We ran PBEsol+D3(BJ) on K2SCl6 (Fm-3m) and found that its calculated Eg is 1.7 eV.